Relaxed structures from a DFT study of these cases:
- an N dangling bond (backed by three Al) with added F near the interface of Al2O3 on Al0.25Ga0.75N(0001)
- an N dangling bond (backed by three Al) near the interface of Al2O3 on Al0.25Ga0.75N(0001)

They can include metastable forms and reference structures, such as a clean host or a free molecule. Learned potentials proposed many of the starting structures, and made any amorphous part.

A periodic cell (Al71FGa56H3N75O79, charge +2), relaxed in r2SCAN:
285
Lattice="11.4785 0 0 -0.4415 11.47 0 -0.3357 -0.4538 23.5157" pbc="T T T"
N 3.494 0.897 0.015
N 5.583 3.183 0.037
N 2.532 4.005 0.119
N 10.957 4.807 0.133
N 7.843 5.493 0.078
N 0.801 10.104 0.069
N 0.35 1.691 0.205
N 8.724 2.406 0.16
N 4.704 6.301 0.213
N 6.918 8.595 0.18
N 3.944 9.34 0.249
N 1.732 7.092 0.28
N 10.036 7.855 0.327
N 9.107 10.933 0.337
N 6.538 0.197 0.486
Ga 2.174 2.189 0.723
Ga 7.353 3.725 0.698
Al 5.14 1.498 0.763
Ga 10.477 3.022 0.759
Ga 4.321 4.476 0.766
Ga 1.228 5.266 0.81
Ga 9.569 6.011 0.811
Ga 6.539 6.763 0.779
Al 3.479 7.584 0.847
Ga 2.563 10.635 0.76
Ga 10.956 11.346 0.811
Al 8.331 0.747 0.935
Ga 0.351 8.363 0.851
Ga 8.662 9.1 0.901
Al 5.657 9.806 0.868
N 5.165 1.409 2.702
N 2.15 2.18 2.703
N 10.512 2.982 2.718
N 7.398 3.733 2.704
N 4.315 4.501 2.729
N 6.521 6.811 2.739
N 3.396 7.575 2.736
N 2.55 10.682 2.725
N 8.252 0.699 2.806
N 1.243 5.316 2.764
N 9.611 6.026 2.77
N 0.392 8.318 2.796
N 8.723 9.105 2.825
N 5.66 9.911 2.755
N 10.945 11.382 2.76
Al 3.433 0.942 3.344
Ga 5.637 3.213 3.329
Ga 2.547 3.987 3.34
Ga 4.749 6.297 3.347
Ga 3.863 9.378 3.347
Al 6.505 0.2 3.36
Ga 0.364 1.71 3.353
Ga 8.739 2.496 3.377
Ga 10.952 4.763 3.376
Ga 7.831 5.516 3.355
Al 1.681 7.058 3.373
Ga 10.069 7.818 3.378
Ga 6.953 8.588 3.405
Ga 0.808 10.124 3.393
Ga 9.169 10.897 3.41
N 6.524 0.193 5.271
N 3.402 0.907 5.263
N 0.314 1.733 5.32
N 5.644 3.229 5.292
N 2.544 3.988 5.298
N 10.93 4.72 5.343
N 7.811 5.559 5.316
N 4.795 6.328 5.311
N 1.666 7.05 5.276
N 10.036 7.851 5.337
N 3.839 9.4 5.303
N 0.827 10.138 5.347
N 8.784 2.489 5.351
N 6.99 8.574 5.363
N 9.172 10.852 5.378
Ga 8.289 0.693 5.933
Ga 5.166 1.448 5.894
Ga 2.099 2.207 5.94
Al 10.517 2.976 5.944
Ga 7.41 3.756 5.913
Ga 4.316 4.524 5.884
Ga 1.226 5.269 5.94
Ga 9.608 6.039 5.91
Al 6.528 6.817 5.904
Ga 3.43 7.591 5.909
Ga 0.348 8.338 5.931
Al 8.735 9.089 5.928
Ga 5.63 9.87 5.904
Al 2.551 10.642 5.924
Ga -0.078 -0.069 5.954
N 4.272 4.51 7.83
N 6.534 6.823 7.799
N 8.756 9.101 7.837
N 2.57 10.617 7.832
N -0.047 -0.039 7.929
N 5.151 1.463 7.858
N 2.061 2.241 7.925
N 10.513 2.924 7.865
N 7.436 3.724 7.879
N 1.26 5.241 7.924
N 9.621 6.025 7.86
N 3.438 7.634 7.869
N 0.35 8.329 7.888
N 5.582 9.878 7.865
N 8.289 0.72 7.966
Ga 6.454 0.188 8.449
Al 8.766 2.509 8.418
Ga 5.621 3.256 8.429
Ga 4.759 6.31 8.411
Ga 6.961 8.623 8.438
Ga 3.385 0.933 8.507
Al 0.343 1.704 8.538
Al 2.577 3.984 8.471
Ga 10.922 4.748 8.492
Ga 7.845 5.551 8.458
Ga 1.686 7.067 8.495
Ga 10.069 7.795 8.503
Al 3.852 9.383 8.469
Ga 0.818 10.1 8.536
Ga 9.234 10.861 8.461
N 4.773 6.287 10.337
N 8.789 2.507 10.358
N 5.601 3.282 10.372
N 2.66 3.991 10.384
N 7.822 5.557 10.415
N 6.941 8.714 10.375
N 3.863 9.43 10.371
N 6.458 0.218 10.491
N 3.369 0.897 10.484
N 0.311 1.693 10.495
N 10.885 4.721 10.467
N 1.7 7.05 10.473
N 10.064 7.774 10.456
N 0.845 10.06 10.511
N 9.218 10.898 10.494
Ga 8.276 0.705 10.578
Ga 7.381 3.759 10.896
Ga 1.249 5.223 10.874
Ga 5.105 1.54 11.029
Al 10.499 2.965 11.029
Al 4.38 4.575 10.991
Ga 6.503 6.876 10.958
Ga 3.498 7.607 10.969
Ga 8.742 9.091 11.01
Al 5.594 9.898 11.002
Ga 2.095 2.25 11.067
Ga 0.346 8.264 11.14
Al 2.555 10.604 11.108
Ga -0.029 -0.157 11.205
Ga 9.552 6.021 11.177
O 7.332 3.339 12.721
O 1.195 5.019 12.702
O 6.612 7.35 12.723
O 5.362 9.929 12.744
O 10.426 3.02 12.846
O 4.743 4.745 12.762
O 3.891 7.493 12.769
O 9.058 8.971 12.831
O 4.75 1.998 12.851
O 2.581 10.765 12.908
O 1.889 2.445 12.986
O 9.005 6.086 13.013
O 0.236 7.878 13.04
O -0.281 10.757 13.018
H 8.618 0.447 13.48
Al 5.695 3.356 13.636
Al 8.165 7.635 13.566
Al 8.789 2.964 13.677
Al 0.543 3.614 13.666
Al 5.338 8.291 13.704
Al 4.003 6.047 13.788
Al 0.857 6.385 13.783
Al 4.148 10.711 13.837
Al 3.325 2.147 13.991
Al 10.583 9.147 13.966
O 8.789 1.114 14.164
Al 1.162 11.125 14.191
O -0.346 5.331 14.567
O 2.428 6.162 14.644
O 5.484 0.393 14.833
Al 9.358 5.702 14.815
O 6.971 8.571 14.756
O 4.232 3.463 14.867
O 5.123 6.769 14.902
O 4.246 9.289 14.865
O 3.079 0.67 14.996
O 9.615 7.601 14.972
O 0.503 0.788 15.076
O 6.825 2.81 15.063
O 9.059 3.921 15.059
O 0.728 9.622 15.111
O 9.457 10.187 15.106
Al 10.285 0.396 15.192
O 0.898 3.367 15.386
Al 6.897 1.068 15.533
O 7.528 5.828 15.504
Al 7.988 9.559 15.861
Al 6.515 7.223 16.009
Al 7.516 4.13 16.197
Al -0.097 4.749 16.326
Al 4.399 0.737 16.401
Al 2.359 6.357 16.415
O 7.279 11.098 16.352
O 10.17 1.441 16.549
Al 0.547 1.96 16.528
Al 4.324 3.85 16.61
Al 4.025 9.012 16.559
O 2.51 8.102 16.713
O 9.75 5.688 16.779
O 0.727 6.183 16.828
Al 0.983 9.101 16.778
Al 9.653 7.471 16.919
O 7.984 8.169 16.967
O 6.058 1.307 17.102
O 3.749 2.27 17.16
O 5.932 4.38 17.204
O 5.313 7.935 17.208
O 3.248 5.109 17.276
O 10.788 8.797 17.286
O 3.918 10.636 17.297
O -0.199 3.412 17.53
O 8.489 3.719 17.667
O 1.413 1.265 17.927
Al 9.605 2.396 17.917
Al 7.139 0.284 17.968
O 1.553 9.798 18.363
O 8.498 1.101 18.597
Al 9.08 5.253 18.568
O 9.711 7.099 18.836
Al 3.333 2.266 18.889
Al 5.051 7.562 18.932
Al 5.901 4.546 19.047
Al 10.269 9.221 18.967
Al 1.5 -0.079 19.079
O 8.657 10.02 19.128
O 5.889 10.663 19.083
O 2.103 3.575 19.21
Al 2.912 5.219 19.247
O 3.721 8.7 19.237
Al 4.049 10.545 19.219
O -0.655 10.924 19.187
Al 0.272 3.36 19.33
O 4.639 5.898 19.271
O 1.671 6.552 19.338
O 3.373 0.536 19.434
O 10.547 2.055 19.436
O 4.8 3.205 19.526
O 10.653 4.846 19.466
Al 1.926 8.355 19.526
Al 9.828 0.394 19.562
O 7.529 5.117 19.57
Al -0.191 6.571 19.69
Al 7.116 9.549 19.697
O 6.488 7.962 19.782
O 0.098 8.417 19.932
O 1.562 -0.335 21.014
O 6.771 2.17 21.128
O 3.9 10.501 21.133
O 0.536 3.518 21.215
O 3.029 5.043 21.17
O 9.268 0.526 21.278
O 2.018 8.566 21.349
O 3.406 2.208 21.4
Al 5.238 2.884 21.433
O 5.774 4.711 21.43
O 7.312 9.581 21.449
Al 3.163 0.376 21.543
O 8.964 3.78 21.484
Al 7.587 5.022 21.51
O 10.813 6.289 21.454
O 8.021 6.813 21.606
O 4.808 7.561 21.588
O 10.028 9.208 21.62
Al 0.46 9.527 21.63
Al 2.229 3.555 21.75
Al 10.603 4.474 21.739
Al 6.625 7.957 21.739
Al 8.343 2.056 21.773
Al 4.447 5.823 21.862
Al 3.646 8.914 21.894
Al 9.62 7.463 22.011
Al 8.737 10.398 22.032
F 6.35 -0.06 22.531
H 0.008 1.215 22.699
H 1.361 6.662 22.775

A periodic cell (Al71FGa56H3N75O79, charge -2), relaxed in r2SCAN:
285
Lattice="11.4785 0 0 -0.4415 11.47 0 -0.3357 -0.4538 23.5157" pbc="T T T"
N 3.466 0.888 0.025
N 5.571 3.166 0.033
N 2.518 4 0.144
N 7.821 5.483 0.091
N 0.795 10.099 0.082
N 0.335 1.69 0.228
N 8.738 2.459 0.226
N 10.957 4.813 0.164
N 4.686 6.292 0.229
N 6.899 8.58 0.18
N 1.717 7.086 0.296
N 10.021 7.845 0.324
N 3.921 9.316 0.268
N 9.117 10.901 0.362
Ga 2.158 2.172 0.739
Ga 7.344 3.714 0.717
Al 8.195 0.705 0.789
Al 5.158 1.436 0.776
Ga 10.462 3.023 0.792
Ga 4.32 4.452 0.782
Ga 1.218 5.263 0.836
Ga 9.548 6.007 0.815
Ga 6.528 6.76 0.793
Ga 2.558 10.625 0.778
Ga 10.926 11.337 0.821
N 6.438 0.14 0.886
Al 3.464 7.577 0.869
Ga 0.329 8.361 0.854
Ga 8.643 9.101 0.899
Al 5.641 9.827 0.907
N 5.059 1.484 2.741
N 2.11 2.175 2.72
N 10.508 2.988 2.745
N 7.37 3.721 2.722
N 4.289 4.507 2.744
N 2.54 10.671 2.745
N 8.302 0.703 2.763
N 1.223 5.307 2.788
N 9.593 6.015 2.781
N 6.508 6.773 2.754
N 3.361 7.549 2.755
N 0.373 8.305 2.805
N 8.701 9.082 2.829
N 5.614 9.767 2.813
N 10.945 11.367 2.773
Al 6.473 0.177 2.985
Al 3.4 0.946 3.367
Ga 0.334 1.698 3.365
Ga 8.72 2.46 3.352
Ga 5.607 3.209 3.355
Ga 2.53 3.973 3.352
Ga 10.932 4.752 3.395
Ga 7.815 5.487 3.368
Ga 4.731 6.29 3.359
Al 1.657 7.044 3.39
Ga 10.045 7.81 3.384
Ga 6.938 8.55 3.432
Ga 3.841 9.349 3.379
Ga 0.794 10.116 3.402
Ga 9.141 10.899 3.382
N 6.5 0.175 5.154
N 3.37 0.892 5.285
N 0.294 1.72 5.334
N 8.768 2.481 5.332
N 5.628 3.225 5.315
N 2.527 3.975 5.315
N 7.797 5.543 5.332
N 4.778 6.314 5.328
N 1.647 7.033 5.293
N 10.021 7.834 5.346
N 3.808 9.381 5.332
N 10.912 4.706 5.364
N 6.983 8.547 5.388
N 0.807 10.121 5.359
N 9.159 10.829 5.356
Ga 8.238 0.668 5.867
Ga 5.182 1.404 5.851
Ga 7.404 3.728 5.921
Ga 4.303 4.506 5.901
Ga 9.589 6.025 5.925
Al 6.516 6.802 5.921
Ga 3.414 7.579 5.925
Ga 0.329 8.325 5.94
Al 8.721 9.084 5.932
Ga 5.626 9.894 5.862
Al 2.529 10.629 5.936
Ga 11.364 -0.086 5.958
Ga 2.079 2.188 5.954
Al 10.483 2.953 5.951
Ga 1.206 5.252 5.956
N 5.15 1.438 7.837
N 4.256 4.493 7.847
N 6.521 6.801 7.813
N 8.744 9.092 7.836
N 5.574 9.875 7.846
N 2.551 10.602 7.84
N -0.07 -0.054 7.927
N 8.271 0.701 7.867
N 2.046 2.226 7.939
N 10.489 2.901 7.871
N 7.429 3.697 7.885
N 1.24 5.222 7.942
N 9.605 6.009 7.875
N 3.421 7.617 7.884
N 0.335 8.311 7.896
Ga 5.617 3.223 8.426
Ga 4.747 6.293 8.419
Ga 6.945 8.622 8.427
Ga 6.492 0.187 8.479
Ga 3.393 0.92 8.499
Al 0.32 1.683 8.542
Al 8.735 2.437 8.452
Al 2.562 3.965 8.483
Ga 10.894 4.715 8.505
Ga 7.828 5.518 8.472
Ga 1.668 7.051 8.508
Ga 10.044 7.79 8.508
Al 3.852 9.377 8.459
Ga 0.793 10.093 8.535
Ga 9.176 10.886 8.486
N 8.77 2.459 10.345
N 4.76 6.274 10.341
N 5.596 3.262 10.374
N 2.649 3.974 10.395
N 7.802 5.531 10.426
N 6.926 8.698 10.373
N 3.851 9.412 10.363
N 9.205 10.88 10.443
N 6.454 0.201 10.454
N 3.364 0.884 10.479
N 0.297 1.676 10.497
N 10.867 4.692 10.483
N 1.686 7.026 10.486
N 10.053 7.754 10.458
N 0.841 10.039 10.504
Ga 7.397 3.706 10.912
Ga 1.229 5.196 10.882
Ga 5.12 1.505 11.021
Al 10.451 2.923 11.04
Al 4.38 4.555 10.984
Ga 6.496 6.866 10.957
Ga 3.489 7.599 10.967
Ga 8.736 9.105 10.995
Al 5.586 9.911 10.99
Ga 8.27 0.678 11.057
Ga 2.082 2.221 11.06
Ga 0.331 8.252 11.143
Al 2.547 10.592 11.103
Ga -0.07 -0.191 11.181
Ga 9.531 6.004 11.175
H 8.298 0.684 12.593
O 4.749 4.753 12.746
O 1.171 4.983 12.711
O 6.594 7.353 12.723
O 5.323 9.928 12.733
O 7.335 3.35 12.75
O 3.878 7.487 12.771
O 9.064 8.956 12.819
O 4.742 1.999 12.854
O 10.41 2.963 12.867
O 2.58 10.766 12.896
O 1.88 2.415 12.983
O 8.996 6.103 13.007
O 0.232 7.863 13.045
O -0.252 10.715 12.987
Al 5.696 3.367 13.633
Al 8.155 7.643 13.556
Al 8.764 2.837 13.744
Al 0.52 3.559 13.658
Al 5.318 8.312 13.696
Al 4.005 6.036 13.784
Al 0.842 6.362 13.78
Al 10.573 9.175 13.949
Al 4.152 10.768 13.853
Al 3.323 2.155 13.99
Al 1.148 11.132 14.173
O 8.708 1.269 14.618
O -0.366 5.33 14.572
O 2.421 6.163 14.628
O 5.584 0.394 14.842
O 4.156 3.528 14.835
Al 9.334 5.697 14.799
O 6.97 8.567 14.752
O 5.107 6.779 14.906
O 4.242 9.319 14.867
O 3.146 0.648 14.967
O 0.47 0.795 15.049
O 9.022 3.946 15.038
O 9.601 7.601 14.977
O 6.693 2.894 15.096
O 0.756 9.631 15.11
O 9.491 10.189 15.114
Al 10.194 0.442 15.249
O 0.895 3.353 15.38
Al 7.08 1.074 15.469
O 7.519 5.844 15.514
Al 8.023 9.535 15.847
Al 6.513 7.232 16.007
Al 7.502 4.131 16.184
Al -0.099 4.753 16.316
Al 4.565 0.746 16.384
Al 2.375 6.355 16.399
O 7.306 11.004 16.424
Al 0.58 1.938 16.548
Al 4.362 3.863 16.582
Al 4.039 9.04 16.562
O 2.535 8.099 16.707
O 10.332 1.301 16.754
O 9.754 5.686 16.788
O 0.741 6.186 16.806
Al 1 9.091 16.765
Al 9.654 7.463 16.919
O 7.985 8.152 16.97
O 6.2 1.316 17.081
O 3.848 2.259 17.114
O 5.939 4.416 17.228
O 5.309 7.943 17.204
O 3.257 5.101 17.254
O 10.814 8.771 17.279
O 3.986 10.66 17.313
O -0.17 3.427 17.52
O 8.51 3.698 17.645
O 1.563 1.308 17.948
Al 9.637 2.391 17.944
Al 7.221 0.257 17.976
O 1.583 9.79 18.342
Al 9.073 5.243 18.56
O 8.538 1.11 18.668
Al 3.261 2.233 18.792
O 9.71 7.113 18.839
Al 5.042 7.561 18.923
Al 10.298 9.232 18.955
Al 1.563 -0.089 19.08
Al 5.882 4.535 19.07
O 8.698 10.019 19.103
O 5.951 10.645 19.106
O -0.593 10.929 19.117
O 2.094 3.593 19.182
Al 0.28 3.415 19.335
Al 2.921 5.209 19.251
O 4.62 5.905 19.261
O 1.681 6.559 19.34
O 3.741 8.727 19.251
Al 4.123 10.563 19.253
O 10.63 2.076 19.424
O 10.655 4.871 19.437
O 3.422 0.527 19.454
O 4.731 3.217 19.512
Al 1.941 8.366 19.537
Al 9.929 0.419 19.565
O 7.529 5.085 19.561
Al -0.199 6.582 19.702
O 6.498 7.906 19.745
Al 7.173 9.476 19.66
O 0.113 8.424 19.929
O 1.587 -0.341 21.001
O 6.789 2.33 21.095
O 0.543 3.576 21.218
O 3.021 5.044 21.181
O 3.967 10.529 21.188
O 9.548 0.567 21.282
O 2.032 8.599 21.349
O 3.385 2.212 21.432
Al 5.208 2.904 21.435
O 5.747 4.74 21.413
O 7.379 9.462 21.398
O 8.984 3.747 21.502
Al 7.589 4.944 21.513
O 10.797 6.296 21.455
Al 3.175 0.38 21.573
O 8.02 6.757 21.606
O 4.801 7.563 21.583
O 10.018 9.235 21.619
Al 0.435 9.54 21.646
Al 6.631 7.907 21.744
Al 8.29 1.903 21.836
Al 2.223 3.561 21.782
Al 10.584 4.47 21.782
Al 4.429 5.834 21.884
Al 3.66 8.931 21.928
Al 9.595 7.489 22.005
Al 8.635 10.493 22.052
F 7.499 0.193 22.32
H -0.045 1.207 22.723
H 1.344 6.649 22.791

A periodic cell (Al71FGa56H3N75O79), relaxed in r2SCAN:
285
Lattice="11.4785 0 0 -0.4415 11.47 0 -0.3357 -0.4538 23.5157" pbc="T T T"
N 3.497 0.893 0.016
N 5.582 3.182 0.039
N 8.725 2.405 0.146
N 2.53 4.006 0.123
N 10.956 4.809 0.121
N 7.841 5.492 0.07
N 0.806 10.1 0.065
N 0.354 1.69 0.196
N 4.705 6.3 0.206
N 6.921 8.594 0.173
N 3.947 9.337 0.246
N 1.733 7.09 0.278
N 10.037 7.852 0.32
N 9.11 10.93 0.329
N 6.542 0.195 0.477
Ga 2.178 2.187 0.722
Ga 10.478 3.023 0.746
Ga 7.351 3.723 0.689
Al 5.141 1.499 0.761
Ga 4.323 4.474 0.764
Ga 1.224 5.264 0.808
Ga 9.568 6.008 0.805
Ga 6.539 6.761 0.775
Al 3.481 7.581 0.845
Ga 0.351 8.361 0.848
Ga 2.567 10.633 0.76
Ga 10.96 11.344 0.804
Al 8.334 0.746 0.924
Ga 8.664 9.098 0.895
Al 5.66 9.803 0.862
N 5.165 1.405 2.694
N 2.152 2.176 2.7
N 10.515 2.979 2.703
N 7.398 3.731 2.693
N 4.316 4.498 2.727
N 6.521 6.808 2.733
N 3.396 7.571 2.733
N 5.662 9.905 2.745
N 2.552 10.678 2.723
N 10.949 11.379 2.749
N 8.254 0.695 2.79
N 1.241 5.313 2.76
N 9.611 6.021 2.762
N 0.392 8.314 2.791
N 8.724 9.099 2.814
Al 3.436 0.939 3.346
Ga 5.639 3.208 3.33
Ga 2.548 3.983 3.343
Al 6.506 0.196 3.354
Ga 0.364 1.707 3.354
Ga 8.74 2.493 3.369
Ga 10.951 4.756 3.378
Ga 7.831 5.511 3.356
Ga 4.751 6.293 3.351
Al 1.681 7.054 3.375
Ga 10.068 7.813 3.381
Ga 6.955 8.586 3.406
Ga 3.867 9.374 3.35
Ga 0.808 10.121 3.395
Ga 9.171 10.893 3.404
N 6.522 0.185 5.248
N 3.404 0.902 5.26
N 0.313 1.729 5.313
N 8.786 2.486 5.324
N 5.646 3.222 5.286
N 2.544 3.982 5.297
N 10.929 4.712 5.34
N 7.811 5.551 5.311
N 4.796 6.322 5.309
N 1.666 7.043 5.273
N 10.035 7.845 5.332
N 3.841 9.395 5.3
N 0.827 10.133 5.342
N 6.99 8.569 5.356
N 9.175 10.843 5.353
Ga 8.288 0.687 5.93
Ga 5.175 1.437 5.906
Ga 2.098 2.199 5.947
Ga 7.417 3.742 5.923
Ga 4.32 4.514 5.892
Ga 1.224 5.262 5.949
Ga 9.607 6.032 5.92
Al 6.531 6.812 5.909
Ga 3.43 7.587 5.915
Ga 0.347 8.333 5.936
Al 8.736 9.09 5.934
Ga 5.634 9.874 5.918
Al 2.551 10.638 5.928
Ga -0.086 -0.076 5.964
Al 10.508 2.966 5.952
N 4.273 4.501 7.832
N 6.537 6.813 7.796
N 8.756 9.102 7.828
N 2.57 10.612 7.827
N -0.054 -0.045 7.921
N 8.289 0.711 7.887
N 5.163 1.451 7.855
N 2.061 2.233 7.924
N 10.503 2.91 7.862
N 7.442 3.705 7.874
N 1.255 5.231 7.925
N 9.621 6.017 7.862
N 3.435 7.629 7.867
N 0.35 8.321 7.885
N 5.588 9.881 7.865
Ga 5.631 3.242 8.441
Ga 4.761 6.305 8.413
Ga 6.965 8.623 8.443
Ga 6.505 0.198 8.504
Ga 3.398 0.927 8.512
Al 0.334 1.694 8.545
Al 8.753 2.454 8.466
Al 2.576 3.975 8.479
Ga 10.91 4.725 8.506
Ga 7.843 5.529 8.469
Ga 1.682 7.059 8.506
Ga 10.061 7.798 8.508
Al 3.859 9.383 8.473
Ga 0.811 10.1 8.538
Ga 9.198 10.889 8.502
N 8.78 2.47 10.349
N 4.771 6.284 10.331
N 5.607 3.275 10.376
N 2.657 3.984 10.389
N 7.815 5.54 10.417
N 6.941 8.701 10.375
N 3.858 9.419 10.368
N 9.217 10.887 10.448
N 6.464 0.21 10.466
N 3.37 0.895 10.482
N 0.307 1.686 10.493
N 10.88 4.701 10.477
N 1.696 7.034 10.479
N 10.065 7.763 10.453
N 0.853 10.05 10.502
Ga 7.409 3.719 10.919
Ga 1.239 5.205 10.889
Ga 5.126 1.518 11.031
Al 10.462 2.934 11.046
Al 4.387 4.567 10.984
Ga 6.506 6.867 10.958
Ga 3.498 7.602 10.974
Ga 8.75 9.111 11.002
Al 5.599 9.911 10.991
Ga 8.283 0.688 11.066
Ga 2.087 2.235 11.067
Ga 0.342 8.261 11.145
Al 2.556 10.603 11.112
Ga -0.058 -0.179 11.185
Ga 9.544 6.013 11.173
H 8.316 0.693 12.6
O 4.749 4.768 12.741
O 1.17 4.995 12.717
O 6.603 7.341 12.724
O 5.343 9.906 12.73
O 4.736 2.027 12.85
O 7.34 3.366 12.752
O 3.876 7.478 12.776
O 9.071 8.961 12.823
O 10.411 2.976 12.87
O 2.595 10.787 12.907
O 1.872 2.429 12.987
O 9.008 6.106 13.003
O 0.237 7.878 13.046
O -0.243 10.729 12.987
Al 5.694 3.392 13.625
Al 8.162 7.644 13.556
Al 8.765 2.845 13.746
Al 0.515 3.572 13.67
Al 5.325 8.288 13.695
Al 3.99 6.029 13.799
Al 0.839 6.376 13.782
Al 4.172 10.734 13.831
Al 10.578 9.193 13.948
Al 3.319 2.175 13.987
Al 1.144 11.163 14.184
O 8.689 1.278 14.625
O -0.361 5.344 14.588
O 2.408 6.173 14.65
O 5.547 0.4 14.817
O 4.143 3.557 14.832
Al 9.337 5.698 14.792
O 6.969 8.559 14.752
O 5.106 6.769 14.912
O 4.244 9.303 14.862
O 3.097 0.696 14.994
O 9.606 7.597 14.982
O 0.439 0.807 15.054
O 6.683 2.909 15.088
O 9.03 3.946 15.05
O 0.754 9.656 15.116
O 9.477 10.191 15.118
Al 10.168 0.445 15.259
Al 7.045 1.085 15.444
O 0.868 3.357 15.401
O 7.526 5.848 15.512
Al 8.004 9.542 15.845
Al 6.513 7.229 16.004
Al 7.5 4.137 16.177
Al -0.114 4.742 16.329
Al 4.512 0.757 16.354
Al 2.352 6.356 16.419
O 7.263 11.007 16.412
Al 0.553 1.933 16.549
Al 4.35 3.875 16.576
Al 4.03 9.032 16.552
O 2.514 8.106 16.727
O 10.312 1.279 16.782
O 9.747 5.688 16.809
Al 0.996 9.122 16.767
O 0.733 6.153 16.866
Al 9.653 7.471 16.904
O 6.147 1.335 17.047
O 7.988 8.163 16.976
O 3.814 2.277 17.113
O 5.93 4.431 17.219
O 5.311 7.947 17.208
O 3.261 5.117 17.282
O 10.812 8.781 17.286
O 3.951 10.662 17.295
O -0.211 3.412 17.547
O 8.486 3.704 17.66
Al 7.156 0.28 17.942
Al 9.604 2.385 17.948
O 1.515 1.33 17.984
O 1.57 9.816 18.359
O 8.481 1.109 18.645
Al 9.075 5.248 18.554
Al 3.246 2.241 18.785
O 9.721 7.116 18.853
Al 5.055 7.572 18.924
Al 5.884 4.546 19.041
Al 10.285 9.222 18.955
Al 1.523 -0.075 19.098
O 5.903 10.682 19.097
O 2.089 3.595 19.204
Al 2.921 5.217 19.238
O 3.733 8.716 19.243
O 8.684 10.022 19.157
Al 4.073 10.563 19.213
O -0.631 10.933 19.177
Al 0.265 3.37 19.335
O 4.637 5.915 19.292
O 1.681 6.56 19.348
O 3.394 0.543 19.459
O 10.549 2.065 19.48
O 4.753 3.214 19.512
O 10.642 4.85 19.491
Al 1.94 8.363 19.518
Al 9.839 0.392 19.553
O 7.523 5.113 19.568
Al -0.184 6.579 19.683
Al 7.126 9.558 19.687
O 6.491 7.972 19.779
O 0.115 8.433 19.933
O 1.573 -0.336 21.021
O 6.762 2.18 21.124
O 3.915 10.505 21.143
O 0.541 3.527 21.222
O 3.027 5.046 21.175
O 9.276 0.524 21.279
O 2.03 8.567 21.347
O 3.405 2.211 21.435
Al 5.215 2.885 21.389
O 5.77 4.709 21.423
O 7.319 9.579 21.446
Al 3.179 0.383 21.537
O 8.961 3.781 21.482
Al 7.582 5.017 21.497
O 10.828 6.301 21.455
O 8.024 6.81 21.6
O 4.815 7.563 21.591
O 10.038 9.206 21.626
Al 0.469 9.521 21.624
Al 10.601 4.482 21.718
Al 6.63 7.958 21.729
Al 8.34 2.053 21.754
Al 2.233 3.558 21.753
Al 4.447 5.826 21.851
Al 3.655 8.917 21.891
Al 9.623 7.464 22.004
Al 8.744 10.395 22.022
F 6.365 -0.056 22.523
H 0.015 1.214 22.689
H 1.361 6.658 22.773
